DFT results

Q: What does r2SCAN+rVV10 give for cesium silver gallium fluoride (Cs2AgGaF6) (Fm-3m, no. 225)?
A: The net moment is 0.00 μB/atom.

Task: estimate the DFT (r2SCAN) result for TaHgPbSb (P4/nmm).
Answer: net moment 0.00 μB/atom

Q: What does r2SCAN+rVV10 give for Th2AsPo5 (Amm2, no. 38)?
A: The net moment is 0.00 μB/atom.

Task: estimate the DFT (r2SCAN) result for radium tungsten phosphide (RaW3P3) (P63/m, no. 176).
Answer: net moment 0.00 μB/atom